First-principles data

We ran r²SCAN+rVV10 on r²SCAN geometries on one impact of a neutral 25 eV N atom on clean Si(100) surface with the p(2×2) buckled-dimer reconstruction (normal incidence, impact parameter 1.79 Å to a topmost Si and 0.84 Å to a second Si 1.4 Å below the top, T = 0 K, at maximum force on the projectile) (remark: not checked against measurements; one trajectory, not a mean) and found that its potential energy (relative to the slab at rest and the projectile far away) is 6.58 eV.
When one impact of a neutral 35 eV Ar atom on Cl-dosed clean Cu(111), 9.1 Cl atoms/nm² (incidence angle 0° from the normal, aiming point displaced 0.1 Å from the centre of the widest gap between the outermost atoms, closest approach of the incident line 0.09 Å to Cu 0.5 Å down and 1.39 Å to Cu 2.5 Å down from the top, substrate temperature 0 K, at the moment of largest force on the projectile) is calculated with r²SCAN+rVV10 on r²SCAN geometries (remark: not checked against measurements; one trajectory, not a mean), the potential energy (relative to the slab at rest and the projectile far away) is 22.64 eV.
When one impact of a neutral 15 eV Ar atom on clean Si₀.₅Ge₀.₅(100) with the p(2×2) buckled-dimer reconstruction (incidence angle 0° from the normal, aiming point displaced 0.1 Å from the centre of the widest gap between the outermost atoms, closest approach of the incident line 0.51 Å to Ge 2.9 Å down and 1.52 Å to Ge 4.3 Å down from the top, substrate temperature 0 K, at the moment of largest force on the projectile) is calculated with RPBE on r²SCAN geometries (remark: not checked against measurements; one trajectory, not a mean), the potential energy (relative to the slab at rest and the projectile far away) is 10.58 eV.
We ran r2SCAN on one impact of a neutral 25 eV Ar atom on fluorinated monoclinic HfO₂(1̄11) at a coverage of 18.3 F nm⁻² (incident at 55° from the normal, on a line that passes 1.61 Å from F 1.2 Å above the top and 1.79 Å from F 0.3 Å above the top, slab at 0 K, at the moment of the greatest force on the projectile) (remark: not checked against measurements; one trajectory, not a mean) and found that its potential energy (relative to the slab at rest and the projectile far away) is 9.37 eV.